Relaxed structures from a DFT study of Cu at the Σ7 (321)[-111] symmetric tilt grain boundary in fcc Ir

They can include metastable forms and reference structures, such as a clean host or a free molecule. Learned potentials proposed many of the starting structures, and made any amorphous part.

A bicrystal and its third vector (CuIr143), relaxed in r2SCAN:
144
Lattice="8.8796 -4.1531 -0.0016 2.2199 8.3061 0.001 -0.0027 0.0037 25.2154" pbc="T T T"
Ir 6.043 -2.515 0.534
Ir 3.823 1.638 0.534
Ir 1.603 5.791 0.536
Ir 3.996 -0.878 0.888
Ir 1.779 3.277 0.885
Ir 8.434 3.276 0.887
Ir 1.645 0.377 1.402
Ir 8.307 0.378 1.413
Ir 6.083 4.529 1.401
Ir 8.292 -2.228 1.955
Ir 6.07 1.928 1.96
Ir 3.852 6.08 1.959
Ir 6.107 -0.743 2.47
Ir 3.888 3.411 2.471
Ir 10.547 3.414 2.465
Ir 3.875 0.73 2.973
Ir 1.652 4.892 2.978
Ir 8.317 4.887 2.977
Ir 1.655 2.219 3.473
Ir 8.315 2.22 3.468
Ir 6.094 6.368 3.47
Ir 1.666 -0.44 3.997
Ir 8.33 -0.442 3.995
Ir 6.106 3.708 3.995
Ir 8.32 -3.115 4.502
Ir 6.103 1.034 4.505
Ir 3.891 5.189 4.506
Ir 6.111 -1.64 5.043
Ir 3.889 2.515 5.042
Ir 10.55 2.514 5.04
Ir 3.89 -0.162 5.548
Ir 1.667 3.992 5.549
Ir 8.331 3.997 5.548
Ir 1.646 1.332 6.044
Ir 8.317 1.33 6.034
Ir 6.09 5.476 6.038
Ir 8.329 -1.333 6.58
Ir 6.116 2.826 6.578
Ir 3.893 6.982 6.576
Ir 6.113 0.153 7.065
Ir 3.875 4.314 7.065
Ir 10.543 4.313 7.057
Ir 6.095 -2.522 7.576
Ir 3.88 1.637 7.57
Ir 1.657 5.794 7.567
Ir 3.886 -1.03 8.108
Ir 1.661 3.118 8.1
Ir 8.334 3.126 8.111
Ir 1.66 0.448 8.612
Ir 8.321 0.448 8.612
Ir 6.103 4.601 8.616
Cu 8.332 -2.214 9.145
Ir 6.113 1.941 9.143
Ir 3.894 6.092 9.134
Ir 6.12 -0.719 9.636
Ir 3.889 3.422 9.63
Ir 10.558 3.422 9.632
Ir 3.881 0.745 10.136
Ir 1.654 4.893 10.133
Ir 8.327 4.898 10.148
Ir 6.14 6.387 10.645
Ir 1.692 2.24 10.65
Ir 8.359 2.231 10.651
Ir 1.672 -0.363 11.192
Ir 8.355 -0.378 11.207
Ir 6.128 3.785 11.202
Ir 8.204 -3.279 11.719
Ir 5.986 0.874 11.731
Ir 3.769 5.028 11.721
Ir 6.175 -1.636 12.064
Ir 3.948 2.519 12.067
Ir 10.603 2.511 12.071
Ir 9.497 -1.639 13.133
Ir 7.275 2.52 13.139
Ir 5.05 6.674 13.132
Ir 2.658 0.879 13.484
Ir 9.306 0.872 13.477
Ir 7.1 5.04 13.489
Ir 5.013 -0.372 13.997
Ir 2.792 3.783 14.001
Ir 9.457 3.789 14
Ir 7.244 -1.919 14.562
Ir 5.022 2.235 14.556
Ir 2.805 6.386 14.563
Ir 0.548 0.747 15.075
Ir 7.206 0.748 15.074
Ir 4.988 4.901 15.071
Ir 2.78 -0.728 15.574
Ir 9.44 -0.727 15.573
Ir 7.221 3.429 15.574
Ir 5 -2.212 16.074
Ir 2.78 1.941 16.072
Ir 9.441 1.942 16.064
Ir 4.988 0.448 16.595
Ir 2.769 4.601 16.597
Ir 9.429 4.601 16.6
Ir 7.213 -1.031 17.105
Ir 4.996 3.122 17.103
Ir 2.774 7.274 17.106
Ir 0.546 1.644 17.643
Ir 7.206 1.643 17.643
Ir 4.987 5.795 17.644
Ir 2.769 0.165 18.149
Ir 9.429 0.166 18.148
Ir 7.209 4.318 18.151
Ir 5.001 -1.324 18.636
Ir 2.781 2.829 18.634
Ir 9.441 2.829 18.635
Ir 7.203 -2.818 19.18
Ir 4.983 1.334 19.178
Ir 2.763 5.488 19.18
Ir 0.554 -0.155 19.665
Ir 7.215 -0.154 19.665
Ir 4.994 3.998 19.665
Ir 9.438 -1.632 20.17
Ir 7.218 2.521 20.172
Ir 4.998 6.673 20.172
Ir 2.77 1.041 20.709
Ir 9.429 1.041 20.709
Ir 7.209 5.194 20.712
Ir 4.994 -0.438 21.217
Ir 2.775 3.714 21.217
Ir 9.434 3.714 21.218
Ir 7.203 -1.931 21.741
Ir 4.984 2.222 21.742
Ir 2.764 6.375 21.743
Ir 0.544 0.737 22.24
Ir 7.204 0.737 22.242
Ir 4.983 4.889 22.24
Ir 2.776 -0.737 22.741
Ir 9.436 -0.738 22.741
Ir 7.216 3.415 22.744
Ir 4.961 -2.223 23.255
Ir 2.742 1.931 23.255
Ir 9.401 1.93 23.256
Ir 4.97 0.38 23.815
Ir 2.749 4.533 23.815
Ir 9.41 4.535 23.811
Ir 7.326 -0.872 24.327
Ir 5.104 3.281 24.329
Ir 2.882 7.434 24.326
Ir 0.491 1.644 24.68
Ir 7.15 1.642 24.681
Ir 4.929 5.798 24.679

A bicrystal and its third vector (CuIr47), relaxed in r2SCAN:
48
Lattice="4.4398 4.1531 0.0005 -2.2199 4.1531 0.0017 -0.0047 0.008 25.1881" pbc="T T T"
Ir 1.597 5.796 0.54
Ir 1.77 3.283 0.889
Ir -0.574 4.538 1.419
Ir -0.595 1.932 1.96
Ir 1.66 7.572 2.469
Ir 1.65 4.899 2.983
Ir 1.646 2.225 3.47
Ir -0.558 3.717 3.997
Ir -0.555 1.039 4.509
Ir 1.665 6.667 5.047
Ir 1.667 3.996 5.551
Ir -0.579 5.48 6.051
Ir -0.551 2.824 6.581
Ir 3.884 4.31 7.061
Ir 1.649 5.786 7.578
Ir 1.666 3.128 8.104
Ir -0.568 4.604 8.614
Cu -0.548 1.942 9.142
Ir 1.69 7.586 9.623
Ir 1.658 4.896 10.134
Ir 1.7 2.248 10.641
Ir -0.538 3.785 11.182
Ir 3.759 5.025 11.723
Ir 1.735 6.671 12.049
Ir 0.614 2.526 13.11
Ir 0.427 5.036 13.455
Ir 2.794 3.791 13.975
Ir 2.802 6.397 14.538
Ir 0.545 0.755 15.05
Ir 0.56 3.433 15.551
Ir 0.559 6.102 16.045
Ir 2.765 4.61 16.574
Ir -1.666 3.129 17.084
Ir 0.546 1.653 17.62
Ir 0.546 4.328 18.126
Ir 2.781 2.838 18.612
Ir 2.761 5.497 19.158
Ir -1.666 4.007 19.644
Ir 0.556 2.529 20.15
Ir 0.548 5.205 20.687
Ir 2.773 3.723 21.196
Ir 2.763 6.385 21.72
Ir 0.542 0.748 22.219
Ir 0.554 3.426 22.721
Ir 0.522 6.094 23.235
Ir 2.747 4.548 23.792
Ir -1.559 3.289 24.306
Ir 0.489 1.652 24.657
